At the LAK on r2SCAN geometries level, an O atom (bonded to 2 In and 2 Ga; 2.96 Å from the defect) at an O vacancy (charge 0; the missing O was bonded to 2 In and 2 Ga; nearest metals In at 2.0 Å, In at 2.0 Å, Ga at 2.1 Å, Ga at 2.5 Å and Ga at 3.1 Å) in amorphous In-Ga oxide (In:Ga = 1:5) (remark: such values missed their lab check; a learned potential made the glass) shows a quadrupole coupling C_Q of ¹⁷O of 3.51 MHz.
At the HSE06 on r2SCAN geometries level, an O atom (bonded to 3 In and 1 Zn at 1.96 to 2.25 Å) in amorphous In-Ga-Zn oxide (In:Ga:Zn = 4:1:1) (defect-free, quenched sample 4) (remark: such values missed their lab check; a learned potential made the glass) shows a quadrupole coupling C_Q of ¹⁷O of 4.72 MHz.